## InGa3Al2N6 (#146), -3% biaxial strain in the (11-20) plane
DFT-r2SCAN results
volume: 11.2 Å³/atom

## BiNbO4 (#15)
DFT (LDA) results
calculated electronic band gap: 2.58 eV
expt.: BiNbO4 (phase not stated): band gap 2.6 eV

## CdI2-type SiS2, +2.25% shear strain between [0001] and [11-20]
PET-OMAD-S+D3(BJ) (machine-learned potential) results
strain energy: 0.636 meV atom⁻¹
shear stress τ: 0.440 GPa

## CoSe (#131)
DFT-HSE06 results
calculated electronic band gap: 0.00 eV